First-principles data

| crystal | symmetry | system | theory | remark | result |
|---|---|---|---|---|---|
| PbSiGe2 | Pmm2 | +1.5% biaxial strain in the (001) plane | PET-OMat-S (machine-learned potential) | - | E(ε) − E(0) 2.888 meV per atom; average of the two in-plane principal stresses (tension taken as positive) 1.102 GPa |
| tetragonal BaAgGa<sub>3</sub> | I4mm | - | PET-OMat-S (machine-learned potential) | - | atomic volume 24 Å^3/atom |
| rhombohedral ScZn<sub>3</sub>AlO<sub>6</sub> | R3m | ε<sub>biax</sub> = -2.25% in the (11-20) plane, all other strains zero | HSE | - | theoretical VBM–CBM gap 4.0 eV |
| monoclinic MnRuBr<sub>6</sub> | C2/m | -2.4% equibiaxial strain in (010) | rev-vdW-DF2 | - | magnetic moment per atom 0.7 μB per atom |
| orthorhombic Sr<sub>2</sub>BiI | Imma | - | r²SCAN | - | enthalpy of formation -1.5 eV/atom |
| Cd3GeS3Te | Amm2 | -1.5% biaxial strain in the (001) plane | HLE17 | - | electron effective mass m* 0.52 m₀ |
| cubic CS<sub>2</sub> (carbon disulfide) | Pa-3 | -1.6% equibiaxial strain in (001) | r2SCAN+D3(BJ) | - | atomic volume 26 Å^3/atom |
| monoclinic CoMnNi<sub>4</sub> | Pm | - | GGA-PBEsol | - | ρ<sub>calc</sub> 9.086 g/cm³; mean NN distance 2.445 angstrom; cell length a 4.278 angstrom; b-axis lattice constant 2.467 angstrom; unit-cell edge length c 6.037 angstrom; lattice angle β of the conventional cell 90.09 degrees |
| NiPd3 | Cmmm | on the lattice of PtPd3 | r²SCAN | - | magnetic moment per atom 0.5 μB per atom |
| triclinic C<sub>12</sub>H<sub>16</sub>Cl<sub>4</sub>N<sub>2</sub>O<sub>6</sub>Pt | P-1 | under 8 GPa pressure | HSE06+D3(BJ) | doubtful: the cell isn't fully relaxed | theoretical VBM–CBM gap 2.5 eV |
| tetragonal V<sub>4</sub>Al<sub>3</sub> | I4/mmm | - | GGA-PBEsol | - | N(E) within ~0.2 eV of E<sub>F</sub> 0.614 states/eV per atom |
| rhombohedral CeNF | R-3m | - | GGA-PBEsol | - | hole effective mass (harmonic mean over directions) 1.476 m₀; G<sub>H</sub> 62.62 GPa; Young's modulus (Voigt–Reuss–Hill average) 162.5 GPa; elastic stiffness c11 226.7 GPa; elastic stiffness c12 102.1 GPa |